Computed values

Calculations on the (11-20)-plane 180° domain wall of wz-Al<sub>0.917</sub>Mg<sub>0.042</sub>Hf<sub>0.042</sub>N (armchair inversion domain boundary, single random configuration of 240 sites) with r2SCAN on r2SCAN+rVV10 geometries (remark: not checked against measurements) yield a domain wall formation energy per unit area of 260 mJ/m² and a mean DW migration barrier, planar wall, per step of 290 mJ/m². With LC-ωPBE-D3(BJ)/SMD//B3LYP-D4, we obtain for the aqueous cleavage of the Si-H bond of SiH(SiH3)2-H (a cluster model of silicon) by water (helped by HF) (3 further explicit waters, etchant at 1 mol/L, associative path) (remark: this method missed its lab check; in ωB97M-V/SMD it lies below a neighboring minimum, so is no barrier from that side) a ΔG(TS2, Si–H cleavage + H transfer) vs. separated reactants at 25 °C of 120.7 kJ/mol. With rev-vdW-DF2, we obtain for the conversion of Si<sub>2</sub>H<sub>6</sub>* + F* to SiH<sub>3</sub>SiH<sub>2</sub>* + HF* on the Si termination of C49-TiSi<sub>2</sub>(021) (cell axes a < c < b) (remark: not checked against measurements) a reaction energy with each species adsorbed separately of 0.28 eV. Calculations on the reaction SiBr<sub>2</sub>I<sub>2</sub>(g) + e⁻ → SiBr<sub>2</sub>I⁺(g) + I(g) + 2e⁻ with PBE0-D3(BJ)//ωB97X-D3(BJ) (remark: not checked against measurements) yield a thermochemical threshold at 0 K of 10.41 eV.